{"formula": "amorphous 10:1:1 indium-gallium-zinc oxide", "case": "O atom (bonded to 2 In and 2 Zn; 3.27 Å from the defect) at interstitial H (charge -1; as H on metal; nearest metals In at 1.7 Å, In at 2.2 Å, Zn at 2.3 Å, Zn at 3.4 Å and In at 3.5 Å)", "xc": "LAK on r2SCAN geometries", "remark": "such values missed their lab check; a learned potential made the glass; usually not the lowest form at this charge; includes a lasting rearrangement of the glass", "quadrupole coupling C_Q of ¹⁷O [MHz]": -1.50}
{"formula": "vapor-phase ligand metathesis of SiCl4 with Zn(C2H5)2 giving SiCl3CH2CH3 and Zn(C2H5)Cl", "xc": "ωB97M-V//ωB97X-D3(BJ)", "Eckart tunneling factor at the highest transition state (100 °C)": 1, "Eckart tunneling factor at the highest transition state (200 °C)": 1, "Eckart tunneling factor at the highest transition state (300 °C)": 1, "Eckart tunneling factor at the highest transition state (400 °C)": 1}
{"formula": "ZrO2 (polar orthorhombic Pca2₁) doped with Sr on 6.25% of the cation sublattice and charge-balanced by vacancies on 3.12% of O sites", "case": "(111)-oriented film, ε = 0% (biaxial), one Zr30Sr2O62 special quasirandom structure, monodomain, x1 along the long cell axis, x3 along P referenced to fluorite", "xc": "PBEsol", "remark": "not checked against measurements", "elastic constant C44 [GPa]": 76, "elastic constant C55 [GPa]": 68, "elastic constant C66 [GPa]": 94}
{"formula": "Hf2Ni", "sg": "I4/mcm", "xc": "r2SCAN + Boltzmann transport with electron-phonon scattering", "remark": "this method missed its lab check on Hall coefficients for a constant mean free path", "ordinary weak-field Hall coefficient at 295 K (negative if electron-like) (field along a) [×10⁻¹⁰ m³/C]": 6.45, "ordinary weak-field Hall coefficient at 295 K (negative if electron-like) (field along c) [×10⁻¹⁰ m³/C]": 4.97, "ordinary weak-field Hall coefficient at 295 K (negative if electron-like) (averaged over directions) [×10⁻¹⁰ m³/C]": 5.96, "phonon-limited Hall mobility at 295 K (from the means over directions) [cm²/(V s)]": 5.9}
{"formula": "the gas-phase reaction HfCl2(OH)2 → HfCl(OH)2 + Cl", "xc": "ωB97M-V//PBE0-D3(BJ)", "remark": "not checked against measurements", "bond dissociation enthalpy at 298 K [kJ/mol]": 513.9, "Gibbs energy of reaction at 298 K and 1 bar [kJ/mol]": 475, "Gibbs energy of reaction at 500 K and 1 bar [kJ/mol]": 448, "Gibbs energy of reaction at 700 K and 1 bar [kJ/mol]": 422}
{"formula": "N dopant at the O site of amorphous In-Zn-O with cation ratio In:Zn = 5:1", "case": "site mean, E_F set to the CBM, μ values = ½E(N2) and ½E(O2)", "xc": "HISS", "remark": "a learned potential made the glass; not checked against measurements, and a related check on crystals missed", "formation energy (charge +1) [eV]": 5.34, "formation energy (charge -1) [eV]": 4.34}
{"formula": "isolated system of one neutral sodium atom and one neutral platinum atom", "case": "lowest-energy state found, zero impact parameter, as a function of c.m. collision energy", "xc": "scalar-relativistic MP2", "remark": "not checked against measurements; less sure, as one determinant describes the pair poorly", "distance of closest approach (at 300 eV) [Å]": 0.765}
{"formula": "acetic acid-assisted cleavage of the Si-Si bond in the Si model cluster Si(SiH3)2(OH)-SiH3 by HF in water", "case": "3 more waters included explicitly, 1 mol dm⁻³ etchant with its components already associated, proceeds associatively", "xc": "PBE0-D3(BJ)/SMD//B3LYP-D4", "remark": "this method missed its lab check", "Gibbs energy barrier at 25 °C (largest rise from the reactants or any minimum reached first) [kJ/mol]": 92.5, "log10 of the Eyring rate per bond in s⁻¹ (25 °C, 1 mol/L of preassociated etchant)": -3.4}
{"formula": "gas-phase dissociative ionization e⁻ + SnH3(SiMe3) → SnH2(SiMe3)⁺ + H + 2 e⁻", "xc": "PBE0-D3(BJ)//ωB97X-D3(BJ)", "remark": "not checked against measurements", "thermochemical threshold energy at 0 K [eV]": 9.62}
{"formula": "a-SiO2 surface at a coverage of 4.1 OH/nm²", "case": "loss peak (mostly the O-H stretch of hydrogen-bonded OH bonded to Hf and Si) in the infrared difference spectrum (after less before, reacting groups only, field normal to the surface, 20 cm-1 line width) of the step O-H* + O-HfCl3* → (O)2HfCl2* + HCl (earlier: HfCl4 binds at O-H and loses Cl as HCl), cell area 1.5 nm²", "xc": "r2SCAN+rVV10", "remark": "not checked against measurements; one small patch, and a learned potential made the glass; the product may have lower forms", "infrared intensity lost (per cell, as that of one line of the same height) [km/mol]": 96}
{"formula": "Ge(100)-(2×1):Cl with one Cl on each dimer atom", "case": "etch step (*Ge)2(*GeCl)GeCl + Cl2(g) → (*Ge)2GeCl2 + *GeCl2 (Cl2 breaking the Ge-Ge dimer bond), 1.28 nm² surface cell", "xc": "rev-vdW-DF2//r2SCAN+rVV10", "remark": "not checked against measurements", "adsorption energy before reaction (negative if bound) [eV]": -0.16, "reaction energy (from the separated reactants to the product) [eV]": -1.52}
{"formula": "amorphous InGaZnO4 of low density (4.75 g/cm³)", "case": "O atom (bonded to 1 In, 1 Ga and 1 Zn at 1.91 to 2.05 Å), defect-free, quenched sample 7", "xc": "HSE06 on r2SCAN geometries", "remark": "such values missed their lab check; a learned potential made the glass", "quadrupole coupling C_Q of ¹⁷O [MHz]": 5.38}
{"formula": "Si DB with three Si nearest neighbours near the interface of Si(001)/SiO2/HfO2:Al", "case": "0.7 Å into the Si from interface 4, the lower (001) face of Si against SiO2, Fermi level at the VBM of Si, against H2 molecules", "xc": "HSE06", "remark": "one site in one model; not checked against measurements", "formation energy from the H-passivated site (charge +1) [eV]": 1.00, "formation energy from the H-passivated site (charge 0) [eV]": 1.08, "formation energy from the H-passivated site (charge -1) [eV]": 2.05}
{"formula": "C on O's site near the interface of amorphous Al2O3 on amorphous InGaZnO4", "case": "1.2 Å into the amorphous InGaZnO4 from interface 1", "xc": "TASK", "remark": "one site in one model; one charge is only metastable; the glass itself may hold the carrier; includes a wider rearrangement of the stack; its depth differs with its charge; the same calculation in HSE06 missed its lab check", "transition level above valence band of amorphous InGaZnO4 (0/-1) [eV]": 3.20, "transition level above valence band of amorphous InGaZnO4 (0/-2) [eV]": 3.12}
{"formula": "vapor-phase oxidative addition (OA) step Ni(CO)3 + CH3OH → NiH(CH3O)(CO)3", "xc": "r2SCAN-D4//ωB97X-D3(BJ)", "remark": "the same calculation in ωB97M-V missed its lab check on transition metals' reaction enthalpies; the path may end in a higher isomer of the product", "reaction enthalpy at 298 K [kJ/mol]": 111.4}
{"formula": "bare W(110)", "case": "reaction [C2H3O2]* + Mo(C6H6)2 → [C2H3O2]Mo(C6H6)* + C6H6 at a full inhibitor layer of acetic acid (bound by AcOH → C2H3O2* + ½ H2; 7.4 per nm²), 1.48 nm² cell", "xc": "optB88-vdW//r2SCAN+rVV10", "remark": "not checked against measurements; a lower path may exist; from a constrained structure, not a true saddle", "activation barrier (from the adsorbed state) [eV]": 2.46}